Calculated properties

HfO2 (Pca21), vacancy of Hf next to a vacancy of O, charge -3, spin 1/2, on the O site with 3 Hf at a mean 2.10 Å, about C1 symmetry, nucleus: Hf with 6 O at 2.02 to 2.24 Å, with the most spin
functional: DFT-HSE06
remark: hardly checked against measurements for such a metal; the electron may be partly the host's own; the orbital term is left out, and may be large; the isotropic part lacks core polarization
Hf-177 isotropic HFCC: 234 MHz
dipolar ¹⁷⁷Hf hyperfine coupling constant T (A∥ = a$_{iso}$ + 2T): 10.8 MHz